| Crystal | Symmetry | Method | min. optical phonon freq. at Γ (imag. as negative) [1/cm] |
|---|---|---|---|
| Mg5NiIn | P4/mmm | MACE-MPA-0 (machine-learned potential) | 92.44 |
| YScCO | P6₃mc, #186 | SevenNet-l3i5 (machine-learned potential) | 70.67 |
| Ru₃CoNiAl₅ | P4mm, #99 | PET-OMat-S (machine-learned potential) | 81.12 |
| C₁₆H₆F₄N₂O₂ | P2₁/c, #14 | r²SCAN+D3(BJ) | 42.58 |
| La₂MgN₃ | Immm, #71 | DFT (PBEsol) | -169.8 |
| hexagonal diamond Si | P63/mmc | GFN1-xTB (tight binding) | 90.33 |
| CdSiF₆ | R3̄, #148 | DFT (PBEsol) | 112.2 |
| TlGeSbBr₆ | P312, #149 | PET-OMAD-S (machine-learned potential) | 16.20 |